{"compound": "GaO₃Si", "space_group": "P-31m, No. 162", "system": "electrons in the conduction band", "method": "r2SCAN+SOC", "peak thermoelectric power factor per relaxation time at 300 K for a thermopower magnitude of 100 μV/K or more [×10¹⁰ W/(m K² s)]": 2.7, "peak thermoelectric power factor per relaxation time at 600 K for a thermopower magnitude of 100 μV/K or more [×10¹⁰ W/(m K² s)]": 25}
{"compound": "orthorhombic ruthenium diboride", "method": "DFT-r2SCAN", "rms atomic displacement of ruthenium per Cartesian direction at 0 K [Å]": 0.029, "rms atomic displacement of boron per Cartesian direction at 0 K [Å]": 0.053}